DFT results

Q: What does DD-r2SCANH with spin-orbit coupling give for Na₂TeO₄ (sodium tellurate) (space group Pbcn)?
A: The calculated band gap is 5.9 eV.